Computed values

| compound | case | functional | remark | E_seg relative to the most stable site in bulk Cu (negative if bound) [eV] |
|---|---|---|---|---|
| interstitial O at the asymmetric 52.2° grain boundary (3 -4 0)/(2 -11 10) (Σ75) in fcc Cu | site ranked 13 of 96 from the most stable by a learned potential, 1.04 solute atoms per nm² | r2SCAN meta-GGA | not checked against measurements; may depend on the cell's size | -1.06 |